First-principles data

When a Fe interstitial (Feᵢ) in alpha-quartz SiO₂ (P3₂21) (spin state with total moment 3 μB for defect charge -1 and 2 μB for defect charge -2, metastable form of the defect at charge -1) is calculated with r²SCAN (remark: such barriers missed their lab check, and real ones can be far lower), the classical electron capture barrier at charge -1 from the configuration coordinate diagram is 0.01 eV and the electron capture barrier from Marcus theory (initial charge state -1) is 0.01 eV.
We ran TASK on 2:1:1 amorphous In-Ga-Zn oxide (In:Ga:Zn atomic ratio) (remark: a learned potential made the glass; not checked against measurements) and found that its average electron effective mass is 0.277 m_e.
When an isolated pair of neutral Bi atoms (lowest electronic state found, relative to the separate atoms) is calculated with scalar-relativistic CCSD(T) (remark: not checked against measurements; lacks spin-orbit coupling, which matters here), the interaction potential at an internuclear distance of 1.2 Å is 195.1 eV, the interaction potential at an internuclear distance of 1.3 Å is 127.5 eV, the interaction potential at an internuclear distance of 1.4 Å is 83.93 eV, the interaction potential at an internuclear distance of 1.5 Å is 55.46 eV, the interaction potential at an internuclear distance of 1.6 Å is 36.52 eV and the interaction potential at an internuclear distance of 1.8 Å is 15.01 eV.
When pyrrole adsorbed on bare Ge(100), with buckled dimers (p(2×2)) (intact molecule, surface coverage 0.78 nm^-2) is calculated with rev-vdW-DF2//r2SCAN+rVV10 (remark: the same calculation in r2SCAN+rVV10 missed its lab check), the adsorption energy (negative if bound) is -0.85 eV.
When EtCpH adsorbed on Ru/Si-terminated CsCl-type RuSi(110) (EtCpH: 1-ethylcyclopentadiene) is calculated with detailed balance with unit sticking on optB88-vdW//rev-vdW-DF2 (remark: the same calculation in rev-vdW-DF2 missed its lab check on binding energies), the log10 k_des(200 °C) in s⁻¹ is 5.2, the log10 k_des(300 °C) in s⁻¹ is 7.6 and the log10 k_des(400 °C) in s⁻¹ is 9.2.
When a freestanding Hf₀.₅Zr₀.₅O₂ membrane with (100) faces and 6 cation layers, derived from the antipolar orthorhombic Pbca polymorph (orientation given in the axes of a 10.0 × 5.2 × 5.1 Å cell, Hf planes alternating with Zr planes, 3 H₂O per surface, in-plane cell area 27 Å²) is calculated with PBEsol on r2SCAN+rVV10 geometries (remark: the same calculation in r2SCAN+rVV10 missed its lab check), the surface energy σ (mean of both faces, relative to the crystal and free H2O at 0 K) is -0.55 J/m² and the energy of adsorption on the initially bare film, per H₂O (negative when energetically favoured) is -1.311 eV.
When acetic acid adsorbed on bare wurtzite ZnO(10-10) (coverage 0.75 per nm², reacted: split into C2H3O2 (on Zn) and H (on O), 1 O-H bond opened) is calculated with ωB97M-V//r2SCAN+rVV10 (remark: not checked against measurements), the reactive adsorption energy from the gas (negative if exothermic) is -2.43 eV.
We ran r²SCAN on the S-doped (101̄1)[12̄10] symmetric tilt GB in hcp Ru (solute concentration at the boundary of 1 atom/0.66 nm²) (remark: only its sign was checked against measurements) and found that its Δ(2γ_int) per solute atom in the Rice-Wang model, solute at its most stable site on either fracture surface (negative = embrittling) is -4.16 eV and its change in work of separation per area, solute in the most favourable surface site on either side of the fracture is -1.01 J/m².
When one impact of a neutral 50 eV Ar atom on bare Si(100), with buckled dimers (p(2×2)) (incident along the normal, aimed at a point 0.1 Å from the middle of the widest gap between the top atoms, on a line that passes 2.00 Å from Si 1.4 Å below the top and 0.10 Å from Si 2.7 Å below the top, slab at 0 K) is calculated with r2SCAN molecular dynamics (remark: not checked against measurements; the slab is thin for this impact; one trajectory, not a mean), the final kinetic energy of the scattered Ar atom is 1.21 eV, the ratio of outgoing to incoming kinetic energy for scattered argon is 2.4 %, the kinetic energy of the Si ejected from the back is 25.72 eV, the exit angle of the Si ejected from the back (from the normal) is 5 degrees, the Ar reflection angle (from the surface normal) is 8 deg and the angle through which the reflected Ar projectile is deflected from its original direction is 172 deg.
When O on N's site next to a vacancy of Ga in wurtzite GaN (P63mc) (charge -2, Cs symmetry, local vibrational mode: the only one, in a phonon gap) is calculated with RPBE at r2SCAN's lattice (remark: its lab check passed, but had no case like this), the mode frequency (harmonic) is 351 cm-1.
We ran LAK on r2SCAN geometries on SiC (polytype 3C, space group F-43m, dopant Ge, C-site dopant occupancy 3.7%, concentration 1.8×10²¹ cm⁻³) (without spin-orbit coupling, periodic arrangement of neutral dopant atoms, undoped bulk r2SCAN cell dimensions) (remark: not checked against measurements; the valence band edge is ill-defined) and found that its calculated mean in-gap impurity-band position ⟨EIB⟩ − E_VBM is 0.50 eV, its calculated E_min − E_VBM for the impurity band in the gap is 0.13 eV, its calculated top of the impurity band in the band gap, measured from the valence band maximum is 0.84 eV, its occupancy of the in-gap impurity band is 100 %, its weight of the in-gap impurity states on the Ge site is 27 % and its total projected weight of the in-gap impurity states on Ge's neighbors is 20 %.
When GaAs (F4̄3m) (under [110] uniaxial compressive stress) is calculated with r²SCAN, the lateral strain normal to both the load axis and [001] at 0.8% axial compression is 0.0 %, the lateral strain normal to both the load axis and [001] at 2% axial compression is 0.0 %, the lateral strain normal to both the load axis and [001] at 4% axial compression is 0.1 %, the lateral strain normal to both the load axis and [001] at 6% axial compression is 0.1 %, the lateral strain normal to both the load axis and [001] at 8% axial compression is 0.2 % and the lateral strain normal to both the load axis and [001] at 10% axial compression is 0.3 %.
We ran CCSD(T)//ωB97X-D3(BJ) on dissociative ionization of gaseous AlF₃(CO) by electron impact to give AlF₃ + CO⁺ + 2 e⁻ (remark: not checked against measurements) and found that its 0 K thermochemical threshold energy is 14.58 eV.
When magnesium- and zirconium-codoped wurtzite AlN, with 16.7% and 16.7% of cation sites occupied, respectively ((0001) film, biaxial strain ε = -3%, one quasi-random cation arrangement in an Al₃₂Mg₈Zr₈N₄₈ cell) is calculated with PBEsol (remark: the same calculation in HSE06 missed its lab check), the calculated bandgap (counting any defect levels) is 2.04 eV.
When the gas-phase dissociation Si(iBu)Cl2⁻ → SiCl2⁻ + iBu is calculated with ωB97M-V//ωB97X-D3(BJ) (remark: not checked against measurements), the 0 K dissociation energy is 3.06 eV.
We ran optB88-vdW//rev-vdW-DF2 on the reaction MoCp(CO)2(NO)(g) + 5/2 CH3OH(g) → Mo(s) + CpH(g) + 9/2 HCHO(g) + NO(g) (remark: this method missed its lab check, putting depositions too far uphill) and found that its electronic energy change of the reaction, ΔE is 5.96 eV, its reaction free energy at 200 °C with each gas at 1 bar is 3.42 eV, its reaction free energy at 300 °C with each gas at 1 bar is 2.98 eV and its reaction free energy at 400 °C with each gas at 1 bar is 2.55 eV.
When an O atom (neighbours Ga at 1.86 Å (which has 5 O), Ga at 1.89 Å (4 O), Ga at 1.91 Å (5 O); 2.31 Å from the defect) at an O vacancy (charge +2; the missing O was bonded to 4 Ga; nearest metals Ga at 1.9 Å, Ga at 2.1 Å, Ga at 2.4 Å, Ga at 2.6 Å and Ga at 3.1 Å) in amorphous Ga₂O₃ (1 eV broadening applied, energy calibrant: measured ZnO peak) is calculated with r2SCAN with a full core hole (remark: such values missed their lab check; a learned potential made the glass), the E_onset (O K-edge, σ = 0.25 Mb) is 533.09 eV, the center of gravity of the O K-edge absorption from 528 to 548 eV is 539.00 eV, the photon energy of the 1st of 2 absorption maxima at the oxygen K edge is 534.8 eV and the energy of the 2nd of 2 maxima in the oxygen K-edge X-ray absorption spectrum is 538.2 eV.
We ran RPBE//rev-vdW-DF2 on Cp adsorbed on Al/Ni-terminated NiAl(110) precovered with 2.4 Ni(Cp) per nm² (slab area 1.64 × 10⁻¹⁴ cm² per cell) (remark: the same calculation in rev-vdW-DF2 missed its lab check on clean surfaces) and found that its ΔEf [CH₄(g)/H₂(g) reference] is 8.33 eV.
When the reaction RuCp2 → C10H9Ru* + H* (by C-H scission, with the H going to the surface's N; RuCp2 = bis(cyclopentadienyl)ruthenium) at a full inhibitor layer of pyridine (bound by pyridine → C5H4N* + ½ H2; 4.5 per nm²), less one molecule per cell, on clean TiN (100) facet (1.78 nm² supercell, gas pressure 10 Pa) is calculated with transition-state theory on optB88-vdW//r2SCAN+rVV10 (remark: not checked against measurements; a higher saddle may lie on the way; an unconfirmed saddle; other bonds change too; the inhibitors move aside, over an unknown barrier; the product can fall back, so it assumes a further step that takes 1 s; with estimated vibrations), the log10 of the site-normalized net reaction rate in s⁻¹ at 150 °C, with competing channels neglected is -27.2, the log10 of the site-normalized net reaction rate in s⁻¹ at 250 °C, with competing channels neglected is -24.3 and the log10 of the site-normalized net reaction rate in s⁻¹ at 350 °C, with competing channels neglected is -22.3.
When Hf₀.₂₅Zr₀.₇₅O₂ in the tetragonal P42/nmc phase with 3.12% germanium substitution on the cation sublattice (fully relaxed, single Zr₂₄Hf₇GeO₆₄ SQS) is calculated with LDA (remark: not checked against measurements), the orientationally averaged ε∞ is 5.48.
We ran r2SCAN-D4/SMD//B3LYP-D4 on aqueous-phase scission of the germanium–silicon bond in GeF₃-SiH₃ (a molecular model for SiGe) by the OH⁻ ion (microsolvated by 3 extra waters, 1 mol/L etchant, associative route) (remark: this method missed its lab check; no saddle was found, so a constrained structure stands in for it; in ωB97M-V/SMD it lies below a neighboring minimum, so is no barrier from that side) and found that its ΔG at 25 °C from the separated reactants to the first transition state (Ge–O bond formation with hydrogen transfer) is 28.3 kJ mol⁻¹.
We ran PBE0-D3(BJ)//ωB97X-D3(BJ) on the gas-phase dissociative ionization e⁻ + AlMe2(OAc) → AlMe2 + OAc⁺ (rearranged) + 2 e⁻ (remark: not checked against measurements) and found that its 0 K thermochemical threshold energy is 13.59 eV.
We ran r2SCAN + transition-state theory with a kT/h prefactor on O vacancy near the amorphous HfO₂/amorphous SiO₂ interface (1.5 Å into the amorphous SiO2 from interface 1, total charge +2, reaction: H in the O vacancy + H on a nearby anion → the vacancy + H2) (remark: one path at one site in one model; more than one step, with one saddle converged; the reactants have a lower arrangement; not checked against measurements) and found that its log10 of the ZPE-corrected forward rate constant in s⁻¹ at 125 °C is 0.2 and its log10 of the ZPE-corrected forward rate constant in s⁻¹ at 400 °C is 5.6.
When O vacancy near the amorphous Al₂O₃/amorphous In₃GaZn₂O₈ interface (site with 1 Ga, 1 In and 1 Zn neighbors in amorphous In₃GaZn₂O₈, 2.8 Å away from interface 2) is calculated with r²SCAN (remark: one site in one model; one charge is only metastable; includes a wider rearrangement of the stack; not converged with the cell's size; a lower structure may be missing; the same calculation in HSE06 missed its lab check), the (+2/+1) charge transition level above the VBM of amorphous In₃GaZn₂O₈ is 2.19 eV.